Simulation summary

According to DFT (PBEsol), a neutral magnesium vacancy (VMg) in AgPdZrMg in No. 216 (32-atom cell, from the pure elements) has a ΔE_f of 2.44 eV.
At the DFT (PBEsol) level, a neutral H interstitial in AgCuSnTe3 in P21/m (24-atom cell, from the pure elements) shows a ΔE_f of 0.55 eV.
According to optB88-vdW, a neutral selenium vacancy (VSe) (site 7 of 8) in MoW2NbSe8 in No. 8 (24-atom cell, from the pure elements) (remark: doubtful: it includes the strain energy of another functional's geometry) has a ΔE_f of 2.26 eV.
At the HSE06 hybrid DFT level, a neutral aluminum vacancy (VAl) (site 2 of 2) in Al3Y9N2 in No. 164 (28-atom cell, from the pure elements) (remark: doubtful: it includes the strain energy of another functional's geometry) shows a ΔE_f of 2.84 eV.
According to HSE06 hybrid DFT, a neutral ruthenium-on-tantalum antisite defect (RuTa) in PdPtRuTa in No. 47 (32-atom cell, from the pure elements) (remark: doubtful: it includes the strain energy of another functional's geometry) has a ΔE_f of 4.23 eV.
At the r2SCAN+SOC level, a neutral titanium-on-hafnium antisite defect (TiHf) (site 2 of 3) in TiHf5C2N4 in No. 164 (36-atom cell, from the pure elements) shows a ΔE_f of 0.06 eV.
At the DFT-LDA level, a neutral gallium vacancy (VGa) in GaInAs2 in No. 115 (32-atom cell, from the pure elements) (remark: doubtful: it includes the strain energy of another functional's geometry) shows a ΔE_f of 3.32 eV.
At the DFT (PBEsol) level, a neutral S vacancy (next to 1 Cd and 3 Zn) in Cd3Zn5S2Te6 in Cm (32-atom cell, from the pure elements) shows a ΔE_f of 2.85 eV.
At the HSE06 hybrid DFT level, neutral interstitial hydrogen (H_{i}) in LiRbTe in No. 129 (48-atom cell, from the pure elements) shows a ΔE_f of 2.12 eV.
According to r2SCAN meta-GGA, a neutral Cu-on-Ta antisite in TaCu4Zn5 in P4/mmm (40-atom cell, from the pure elements) has a ΔE_f of 0.74 eV.
According to DFT-LDA, a neutral germanium vacancy (VGe) (site 2 of 11) in Sn2Ge11Si3 in No. 6 (32-atom cell, from the pure elements) (remark: doubtful: a label or description may not fit the structure that was computed) has a ΔE_f of 1.67 eV.
At the HSE06 hybrid DFT level, a neutral magnesium-on-iridium antisite defect (MgIr) in Ir4ZrMg3 in No. 123 (32-atom cell, from the pure elements) (remark: doubtful: it includes the strain energy of another functional's geometry) shows a ΔE_f of 0.88 eV.
According to MACE-MPA-0 (machine-learned potential), a neutral lithium self-interstitial (Li_{i}) in NpLi4O5 in No. 87 (30-atom cell, from the pure elements) has a ΔE_f of -0.75 eV.
At the r2SCAN meta-GGA level, a neutral iron-on-chlorine antisite defect (FeCl) (1-fold site) in FeCl4 in No. 65 (30-atom cell, Cl-rich) (remark: doubtful: it includes the strain energy of another functional's geometry) shows a ΔE_f of 1.40 eV.
According to SevenNet-l3i5 (machine-learned potential), a neutral O interstitial in Au in R-3m (27-atom cell, from the pure elements) (remark: doubtful: it includes the strain energy of another functional's geometry) has a ΔE_f of 1.52 eV.
At the r2SCAN+SOC level, a neutral aluminum-on-antimony antisite defect (AlSb) (next to 1 Al and 3 Ga) in AlGa5As3Sb3 in No. 156 (48-atom cell, from the pure elements) (remark: doubtful: it includes the strain energy of another functional's geometry) shows a ΔE_f of 1.45 eV.
According to DFT (PBEsol), a neutral iron-on-aluminum antisite defect (FeAl) in Al3Fe5 in No. 229 (32-atom cell, Al-rich) has a ΔE_f of 1.37 eV.
According to vdW-DF2, a neutral sulfur vacancy (VS) (site 3 of 3) in Y8S7 in No. 139 (30-atom cell, S-rich) has a ΔE_f of 4.33 eV.
According to r2SCAN meta-GGA, a neutral palladium vacancy (VPd) in InPd2Sr in No. 166 (32-atom cell, from the pure elements) (remark: doubtful) has a ΔE_f of 1.05 eV.
At the r2SCAN meta-GGA level, a neutral cobalt vacancy (VCo) in Zn2CoMn in No. 99 (32-atom cell, from the pure elements) shows a ΔE_f of 0.96 eV.
According to HSE06 hybrid DFT, a neutral H vacancy (site 2 of 2) in Li3RhH4 in Cmcm (48-atom cell, from the pure elements) (remark: doubtful: it includes the strain energy of another functional's geometry) has a ΔE_f of 1.51 eV.
At the r2SCAN meta-GGA level, a neutral tellurium vacancy (VTe) (site 5 of 5) in Zn3Cd2Te5 in No. 8 (30-atom cell, from the pure elements) shows a ΔE_f of 2.67 eV.
At the r2SCAN meta-GGA level, a neutral cobalt vacancy (VCo) in Al6Co2Rh3Ru in No. 123 (48-atom cell, from the pure elements) shows a ΔE_f of 1.43 eV.
At the DFT (PBEsol) level, a neutral silicon vacancy (VSi) (site 1 of 2) in Ti2WSi2C5 in No. 160 (40-atom cell, from the pure elements) shows a ΔE_f of 6.44 eV.
At the PET-OMAD-S (machine-learned potential) level, a neutral platinum-on-aluminum antisite defect (PtAl) (next to 8 Rh) in Al4PtRh3 in No. 123 (32-atom cell, from the pure elements) (remark: doubtful: it relaxed to a cell whose proportions differ from the given one's by over 8%) shows a ΔE_f of 2.03 eV.
According to r2SCAN+SOC, a neutral silver-on-gold antisite defect (AgAu) in AlAgAu2 in No. 123 (32-atom cell, from the pure elements) has a ΔE_f of 0.35 eV.
At the SOGGA level, a neutral iridium vacancy (VIr) (site 2 of 2) in Ir6WTa in No. 123 (32-atom cell, from the pure elements) (remark: doubtful: it includes the strain energy of another functional's geometry) shows a ΔE_f of 3.38 eV.
At the LAK level, a neutral Zr-on-Ga antisite in ZrFeRhGa in F-43m (32-atom cell, from the pure elements) (remark: doubtful: it includes the strain energy of another functional's geometry) shows a ΔE_f of 2.09 eV.
At the r2SCAN+rVV10 level, a neutral Ni-on-Co antisite in CoNiCuSi in F-43m (32-atom cell, from the pure elements) shows a ΔE_f of -0.40 eV.
At the optB88-vdW level, a neutral nickel vacancy (VNi) (next to 8 Al, 4 Ni and 2 Ru) in Al3Ni2Ru3Ti2 in No. 99 (40-atom cell, from the pure elements) (remark: doubtful: it includes the strain energy of another functional's geometry) shows a ΔE_f of 1.51 eV.
According to DFT-LDA, a neutral titanium vacancy (VTi) (13-fold site) in PdTi6Sb2 in No. 157 (27-atom cell, from the pure elements) (remark: doubtful: it includes the strain energy of another functional's geometry) has a ΔE_f of 2.43 eV.
According to r2SCAN meta-GGA, a neutral copper-on-palladium antisite defect (CuPd) in Al2Cu2Pd2TiZr in No. 115 (32-atom cell, from the pure elements) has a ΔE_f of 0.90 eV.